First-principles data

Task: estimate the HSE06-D3//r²SCAN+rVV10 result for Pt(MeCp)Me3 adsorbed on hydroxylated α-Al2O3(0001), with 15.3 bridging OH per nm² (undissociated, 0.73 molecules/nm²) (remark: not checked against measurements).
Answer: E_slab+ads − E_slab − E_ads,free -0.90 eV

Q: What does r²SCAN+rVV10 give for Ti(OiPr)4 adsorbed on a free sheet of graphene (undissociated, 0.68 molecules/nm²) (remark: not checked against measurements)?
A: The E_slab+ads − E_slab − E_ads,free is -0.91 eV.

Task: estimate the HSE06-D3//r²SCAN+rVV10 result for AlMe2Cl on the (110) face of bare GaP (undissociated, 0.80 molecules/nm²) (remark: the same calculation in r2SCAN+rVV10 missed its lab check; counts from the monomer, though the vapour can be largely dimers).
Answer: E_slab+ads − E_slab − E_ads,free -2.01 eV

Task: estimate the rev-vdW-DF2//r²SCAN+rVV10 result for AsMe3 adsorbed on α-cristobalite SiO2(101) with 4.9 single silanols per nm² (undissociated, 0.61 molecules/nm²) (remark: the same calculation in r2SCAN+rVV10 missed its lab check).
Answer: E_slab+ads − E_slab − E_ads,free -0.52 eV

Q: What does vdW-DF2 give for H2S adsorbed on bare TaC(100) (coverage 0.78 per nm², intact) (remark: the same calculation in r2SCAN+rVV10 missed its lab check)?
A: The E_slab+ads − E_slab − E_ads,free is -0.53 eV.

Q: What does HSE06-D3//r²SCAN+rVV10 give for SiH4 adsorbed on bare Si(100), with buckled dimers (p(2×2)) (coverage 0.85 per nm², intact) (remark: the same calculation in r2SCAN+rVV10 missed its lab check; at best metastable, as a reacted form is lower in r2SCAN+rVV10)?
A: The E_slab+ads − E_slab − E_ads,free is -0.56 eV.

Task: estimate the rev-vdW-DF2//r²SCAN+rVV10 result for SiMe3(NMe2) adsorbed on hydroxylated wurtzite ZnO(0001), with 5.6 bridging OH per nm² (undissociated, 0.92 molecules/nm²) (remark: not checked against measurements; the slab has an unscreened polarization field; a bond of the surface opens).
Answer: E_slab+ads − E_slab − E_ads,free -0.69 eV

Q: What does RPBE-D3//r²SCAN+rVV10 give for TaCl5 adsorbed on bare β-Ga2O3(010) (coverage 0.73 per nm², intact) (remark: not checked against measurements; partly dissociated, with a bond stretched by over 18%; the surface is metastable, as it has a lower form; at best metastable, as a reacted form is lower in r2SCAN+rVV10)?
A: The E_slab+ads − E_slab − E_ads,free is -2.82 eV.